First-principles data

ethanethiol (EtSH) on the bare (110) facet of RuAl, coverage 1.00 × 10¹⁴ cm⁻², molecular state / vdW-DF2 (remark: at best metastable, as a reacted form is lower in r2SCAN+rVV10) / shortest S(adsorbate)-Ru(surface) bond length: 2.45 Å
H$_2$S on Ru(0001) with one hcp-hollow O per four surface Ru atoms in a (2×2) arrangement, coverage 0.99 × 10¹⁴ cm⁻², molecular state / RPBE / shortest S(adsorbate)-Ru(surface) bond length: 2.45 Å